Simulation summary

* amorphous InGaZnO4 with a low mass density of 5.53 g cm⁻³, O atom (bonded to 1 In, 1 Ga and 1 Zn; 3.73 Å from the defect) at an O vacancy holding one H (charge -1; as H on metal; the missing O was bonded to 3 In and 1 Ga; nearest metals Ga at 2.0 Å, In at 2.2 Å, In at 2.3 Å, In at 2.7 Å and In at 3.0 Å): r²SCAN (remark: not checked against measurements; a learned potential made the glass; metals trap two of the electrons, and in HSE06 such forms are almost never as stable as charge +1; without the cell's charged background, about 0.2 eV higher per unit of positive charge; with the core hole its sign may differ) O 1s XPS binding energy shift (initial-state approximation) referenced to the mean of all O sites in the defect-free film 0.01 eV, O 1s binding energy shift in the initial-state approximation, relative to the same atom without the defect 0.14 eV